According to r2SCAN+D3(BJ), Mo4Se3Te5 in Pm has a lattice parameter a of 6.162 Å, a lattice constant b of 3.418 Å, a cell length c of 13.59 Å and a lattice angle β of the conventional cell of 92.56 degrees.
At the vdW-DF-cx level, the (111) surface plane of Al2Ti in Fm-3m (t_film = 7.1 Å) (remark: doubtful: it includes the strain energy of another functional's geometry) shows a surface energy σ of 1.13 J/m^2.
According to optB88-vdW, the (101) surface plane of LaSbTe in P4/nmm (t_film = 7.9 Å) has an IP of 5.20 eV.
According to PET-MAD-S 1.6 (machine-learned potential), neutral antisite In on the Si sublattice in In2SiS in R3m (28-atom simulation cell, with respect to the elemental phases) has a defect formation energy of 0.64 eV.
According to LDA, Mg4H2O5 in P-3m1 has a hole effective mass (harmonic mean over directions) of 1.057 m₀.
According to LDA, Ga6AsP2Sb3 in P31m (remark: doubtful: it includes the strain energy of another functional's geometry) has a formation energy from the elements of -0.17 eV per atom.
At the PET-OMAD-S (machine-learned potential) level, the (100) surface of LiC in Immm (7.3 Å film) shows a surface energy σ of 0.55 J/m^2.
According to PBEsol, the (001) surface plane of Fe2Co3 in C2/m (t_film = 7.9 Å) has a ⟨dNN⟩ of 2.364 Å, a separation of the film's two opposite outermost atomic planes of 6.715 Å and a shortest interatomic distance of 2.306 Å.
At the r2SCAN level, the (111) surface of delta′-LiAl3 in Pm-3m (11.6 Å film) (remark: doubtful) shows a N(E) within ~0.2 eV of EF of 0.371 states/eV per atom.
At the PW91 level, B substituting for Si (next to 3 Si and 1 Sn) in Si3Ge2Sn in P3m1 (1 in 12) shows a N(E) within ~0.4 eV of EF of 0.091 states/eV per atom.
According to MACE-MPA-0 (machine-learned potential), SiC2O6 in C222 has a highest zone-center phonon frequency of the computed cell of 1235 cm-1.
At the PBE level, MnZrO3 in R3c (remark: not the ground state; doubtful) shows a hole effective mass (harmonic mean over directions) of 2.785 m₀.
According to LDA, the (001) surface plane of niobium monohydride in I4/mmm (t_film = 9.8 Å) has a WF of 3.51 eV.
At the revPBE level, F replacing O in sinoite (disilicon dinitride oxide) (1 of 6 replaced) shows a theoretical maximum gap around the Fermi energy of 3.932 eV and a theoretical energy gap between occupied and unoccupied states of 0.309 eV.
According to rSCAN, silicon-I has a bulk modulus B0 of 97 GPa. In experiments on it, the bulk modulus is 98 GPa (isothermal).
At the LDA level, the (11-20) surface of AuCuSnBi in P3m1 (8.7 Å film) (remark: doubtful: it includes the strain energy of another functional's geometry) shows a surface energy σ of 0.92 J/m^2.
According to PBE+D3, Cd replacing In (next to 1 In and 3 S) in In3GaSe3S in P3m1 (16.7% Cd substitution) has a theoretical energy gap between occupied and unoccupied states of 0.000 eV.
According to AM05, neutral Li in an interstitial position in CuAl2-type chromium diantimonide (24-atom supercell) has a N(E) within ~0.4 eV of EF of 0.635 states/eV per atom, an electron spin polarization in an energy window around EF of 20.64 %, a net spin magnetisation per cell of 15.31 Bohr magnetons and a maximum local spin moment of 2.700 Bohr magnetons.
According to HSE06@PBE, the (100) surface of LiGaSSe in Pmn21 (9.7 Å film) has an IP of 6.42 eV.
According to PBEsol, SrHfZn3CdSb4 in Pm has a density of 7.353 g/cc, a ⟨dNN⟩ of 2.777 Å, a lattice parameter a of 6.930 Å, a lattice constant b of 4.920 Å, a cell length c of 7.033 Å and a lattice angle β of the conventional cell of 91.22 degrees.
According to PBEsol, the (100) surface plane of Ga2Al3Sb5 in C2 (t_film = 19.4 Å) has a conduction band minimum below the vacuum level of 4.09 eV.
At the PBE+D3(BJ) level, Mo3ReS8 in Pm shows an average volume per atom of 17.0 Å³/atom.
At the PBE level, the (11-20) surface plane of hexagonal molybdenum phosphide (t_film = 8.1 Å) shows a N(E) within ~0.2 eV of EF of 0.949 states/eV per atom.
At the HSE06@PBE level, the (0001) surface plane of hexagonal diamond (carbon) (12.5 Å film with H-terminated surfaces) shows a theoretical Eg of 3.02 eV. Measurements on bulk C (diamond, Fd-3m) find a band gap of 5.4 eV (298 K).